Simulation summary

O_i defect in amorphous In-Zn oxide, cation ratio In:Zn = 1:1 (site forming a peroxide in charge state 0, one O bonded to Zn (1.96 Å) and In (2.13 Å), the other to Zn (1.92 Å) and In (2.35 Å), Fermi level at the CBM, relative to ½O₂) was studied in DFT-HSE06 (remark: a learned potential made the glass; not checked against measurements, and a related check on crystals missed; a single hole may be bound too weakly; one site in one model; a lower form of another sort isn't counted), where its energy of formation for charge state -1 equals 0.50 eV.

the O-site F dopant in a-InGaZnO₄ (O site, pre-defect bonds 1.85/1.86 Å to Ga and 2.11 Å to Zn, EF = EC, vs. ½F₂ and ½O₂) was studied in DFT-HSE06 (remark: a learned potential made the glass; not checked against measurements; one site in one model; includes a lasting rearrangement of the glass), where its energy of formation for charge state -1 equals -1.06 eV.

Mo(N(CH3)2)2 adsorbed on Si-terminated tetragonal MoSi2(112) was studied in RPBE//rev-vdW-DF2 (remark: the same calculation in rev-vdW-DF2 missed its lab check), where its energy of formation from Mo(s), CH₄(g), NH₃(g) and H₂(g) equals 3.37 eV.

Within DFT-HSE06, interstitial O atom in the vicinity of the a-Al₂O₃/a-InGa₃Zn₂O₈ interface (z = 1.6 Å into a-InGa₃Zn₂O₈ (z = 0 at interface 2), nearest bonded atoms 1 O at q = +2, 2 Ga and 1 Zn at q = -2, εF = ε_VBM of a-InGa₃Zn₂O₈, μ set by molecular O₂) (remark: one site in one model; includes a wider rearrangement of the stack; not checked against measurements) is found to have a formation energy for a defect charge of -1 of 3.07 eV and a formation energy for a defect charge of -2 of 4.32 eV.

Within RPBE//rev-vdW-DF2, SiHSiH_ads on ruthenium (101̄5) (remark: the same calculation in rev-vdW-DF2 missed its lab check; an adsorbate has partly split) is found to have a formation energy ΔEf with respect to gaseous SiH₄ and H₂ of -4.02 eV.

CH3CH2C adsorbed on Mo(321) was studied in optB88-vdW//rev-vdW-DF2 (remark: the same calculation in rev-vdW-DF2 missed its lab check), where its formation energy ΔEf with respect to gaseous CH₄ and H₂ equals 1.40 eV.

Within HISS, F_i defect in amorphous Ga-Zn oxide, cation ratio Ga:Zn = 1:2 (site occupied as fluoride at defect charge -1, F lying 1.95 Å from one Ga and 2.32 and 2.35 Å from two Zn cations, electron chemical potential at the CBM, ½F₂ reference state) (remark: a learned potential made the glass; not checked against measurements; one site in one model) is found to have an energy of formation for charge state -1 of -3.61 eV.

interstitial F in a non-crystalline In-Ga-Zn mixed oxide (In:Ga:Zn = 2:1:1 by moles of metal) (site occupied as fluoride at defect charge -1, F shared by two In cations 2.21 and 2.25 Å away, electron chemical potential at the CBM, ½F₂ reference state) was studied in DFT-HSE06 (remark: a learned potential made the glass; not checked against measurements; one site in one model; includes a lasting rearrangement of the glass), where its energy of formation for charge state -1 equals -2.97 eV.

c-CCH(O)CH₂CH₂CCHCH₂CH₂/Ir(111) was studied in optB88-vdW//rev-vdW-DF2 (remark: the same calculation in rev-vdW-DF2 missed its lab check), where its formation energy referenced to gas-phase H₂O, CH₄ and H₂ equals 6.82 eV.

atomic H adsorbed on Co/Si-terminated CoSi(100) precovered with 12.8 Si per nm² (1.56 nm² cell) was studied in rev-vdW-DF2 (remark: this method missed its lab check on clean surfaces), where its energy of formation from H₂(g) equals -0.57 eV.

N-doped amorphous In-Ga-O (one N_O, In:Ga = 2:1) (averaged over sites, Fermi level at EC, chemical potentials from ½N₂ and ½O₂) was studied in DFT-r2SCAN (remark: a learned potential made the glass; not checked against measurements, and a related check on crystals missed; a single hole may be bound too weakly), where its energy of formation for charge state 0 equals 4.65 eV.

CH adsorbed on Rh(111) was studied in RPBE//rev-vdW-DF2 (remark: the same calculation in rev-vdW-DF2 missed its lab check), where its formation energy ΔEf with respect to gaseous CH₄ and H₂ equals 1.02 eV.

Within DFT-HSE06, N on O's site in amorphous In2O3 (at an O site originally bonded to In at 2.09 Å, In at 2.14 Å, In at 2.17 Å, Fermi level at the conduction band minimum, against ½N2 and ½O2) (remark: a learned potential made the glass; not checked against measurements, and a related check on crystals missed; a single hole may be bound too weakly; one site in one model) is found to have an energy of formation for charge state 0 of 4.35 eV.

Within DFT-HSE06, interstitial molecular N₂ in amorphous In-Ga-Zn-O with In:Ga:Zn of 3:1:2 (at a site beside a void where it rests at charge 0 as an N2 molecule, with N bonded to Zn at 2.18 Å, and N bonded to Zn at 2.28 Å, Fermi level at the conduction band minimum, against N2 gas) (remark: a learned potential made the glass; not checked against measurements; without dispersion; one site in one model) is found to have an energy of formation for charge state 0 of 1.49 eV.

interstitial O in a non-crystalline In-Ga-Zn mixed oxide (In:Ga:Zn = 2:1:3 by moles of metal) (at a site where it rests at charge 0 as a peroxide ion, with O bonded to In at 2.16 Å, In at 2.25 Å, In at 2.29 Å, and O bonded to Zn at 2.07 Å, Zn at 2.10 Å, Fermi level at the conduction band minimum, against ½O2) was studied in DFT-r2SCAN (remark: a learned potential made the glass; not checked against measurements, and a related check on crystals missed; one site in one model), where its energy of formation for charge state 0 equals 0.81 eV.

Within RPBE//rev-vdW-DF2, the Al/Co-terminated CoAl(110) surface with adsorbed Co(CH₃CH(CH₂)NC(CH₃)NCH(CH₃)CH₃) (remark: the same calculation in rev-vdW-DF2 missed its lab check; the program warned about an electronic state) is found to have an energy of formation from Co(s), CH₄(g), NH₃(g) and H₂(g) of 9.43 eV.

an O vacancy holding one H in amorphous In-Ga-Zn oxide (In:Ga:Zn = 2:1:2) (mean over sites, Fermi level at the conduction band minimum, against ½O2 and ½H2) was studied in HSE06 (relaxed in HSE06) (remark: a learned potential made the glass; not checked against measurements), where its energy of formation for charge state +1 equals 2.95 eV.

Within optB88-vdW//rev-vdW-DF2, adsorbed CHCHCHCHCHCH₂CHC on Al-terminated θ-CuAl₂(001) (remark: the same calculation in rev-vdW-DF2 missed its lab check) is found to have a formation energy ΔEf with respect to gaseous CH₄ and H₂ of 7.89 eV.

Within HISS, a Si vacancy near the interface of SiO2 on 4H-SiC(11-20) (0.7 Å into the 4H-SiC from interface 2, at a site bonded to 3 C + 1 O, Fermi level at the VBM of 4H-SiC, against Si) (remark: one site in one model; the defect moves or rebonds away from this site; not checked against measurements) is found to have a formation energy for a defect charge of 0 of 5.19 eV.

F_O in amorphous In-Ga-Zn-O (In:Ga:Zn = 1:1:2) (O site, pre-defect bonds 1.80/1.88 Å to Ga and 1.96 Å to Zn, EF = EC, vs. ½F₂ and ½O₂) was studied in DFT-r2SCAN (remark: a learned potential made the glass; not checked against measurements; one site in one model; in a larger cell the conduction band may take its electrons), where its energy of formation for charge state -1 equals 0.95 eV.

a near-interface H_i at the GaN(0001)/Al₂O₃ interface (5.1 Å into the GaN from interface 2, the N face, (000-1), of GaN against Al2O3, bonded to 1 N at charge +1, bonded to 3 Ga at charge -1, Fermi level at the VBM of GaN, against H2 molecules) was studied in HISS (remark: one site in one model; not checked against measurements), where its formation energy for a defect charge of +1 equals -1.49 eV, its formation energy for a defect charge of 0 equals 3.13 eV and its formation energy for a defect charge of -1 equals 5.48 eV.

CH₃C(CH)N_ads on copper (111) was studied in RPBE//rev-vdW-DF2 (remark: the same calculation in rev-vdW-DF2 missed its lab check), where its formation energy referenced to gas-phase CH₄, NH₃ and H₂ equals 5.88 eV.

Within HISS, N_O in amorphous In-Ga-Zn-O (In:Ga:Zn = 10:1:1) (fourfold O site in the pristine host with Ga at 1.86 Å and In at 2.18, 2.24 and 2.28 Å, EF = EC, ½N₂ and ½O₂ as references) (remark: a learned potential made the glass; not checked against measurements, and a related check on crystals missed; one site in one model) is found to have an energy of formation for charge state +1 of 6.14 eV and an energy of formation for charge state -1 of 3.47 eV.

Within optB88-vdW//rev-vdW-DF2, CH₂NH₂ adsorbed on the Co/Si termination of CoSi₂(110) (remark: the same calculation in rev-vdW-DF2 missed its lab check) is found to have a formation energy referenced to gas-phase CH₄, NH₃ and H₂ of 0.14 eV.

Within r2SCAN+rVV10//rev-vdW-DF2, CH₂C(CH)O_ads on nickel (111) (remark: the same calculation in rev-vdW-DF2 missed its lab check) is found to have a formation energy referenced to gas-phase CH₄, H₂O and H₂ of 3.85 eV.

MeCp adsorbed on Pt(111) was studied in rev-vdW-DF2 (remark: this method missed its lab check), where its formation energy ΔEf with respect to gaseous CH₄ and H₂ equals 4.35 eV.

Within optB88-vdW//rev-vdW-DF2, Ta(NH3)Cp(CO) adsorbed on N-terminated ε-TaN(10-11) (remark: the same calculation in rev-vdW-DF2 missed its lab check) is found to have a formation energy E_f with respect to solid tantalum and gaseous CH₄, H₂O, NH₃ and H₂ of 2.86 eV.

Within HISS, F_i defect in amorphous In-Ga oxide, cation ratio In:Ga = 1:5 (fluoride site in the -1 state, F–cation distances 1.96 Å (Ga) and 2.23 Å (In), EF at the CB edge, ref. ½F₂) (remark: a learned potential made the glass; not checked against measurements; one site in one model) is found to have an energy of formation for charge state -1 of -3.91 eV.

cyclic surface species [CH(SiH)CHCHCHCH] on the Si termination of Mo₃Si(110) was studied in rev-vdW-DF2 (remark: this method missed its lab check; some starts fell apart, so it may be short-lived), where its formation energy referenced to gas-phase SiH₄, CH₄ and H₂ equals 4.70 eV.

Al(N(CH₃)₃) adsorbed on Al/Sc-terminated Al₃Sc(111) was studied in optB88-vdW//rev-vdW-DF2 (remark: the same calculation in rev-vdW-DF2 missed its lab check), where its energy of formation from Al(s), CH₄(g), NH₃(g) and H₂(g) equals 1.49 eV.

Within DFT-r2SCAN, a near-interface H_i at the Al₀.₂₅Ga₀.₇₅N(0001)/Al₂O₃ interface (1.4 Å into the amorphous Al2O3 from interface 1, the Ga face, (0001), of Al0.25Ga0.75N against Al2O3, bonded to 1 H at charge +1, bonded to 1 Al + 1 Ga at charge -1, Fermi level at the VBM of Al0.25Ga0.75N, against H2 molecules) (remark: one site in one model; the defect moves or rebonds away from this site; not checked against measurements) is found to have a formation energy for a defect charge of +1 of -1.14 eV and a formation energy for a defect charge of 0 of 1.40 eV.

N on O's site in amorphous Ga-Zn oxide (Ga:Zn = 1:1) (at an O site originally bonded to Ga at 1.79 Å, Zn at 1.90 Å, Zn at 1.95 Å, Fermi level at the conduction band minimum, against ½N2 and ½O2) was studied in HISS (remark: a learned potential made the glass; not checked against measurements, and a related check on crystals missed; one site in one model), where its energy of formation for charge state -1 equals 3.33 eV.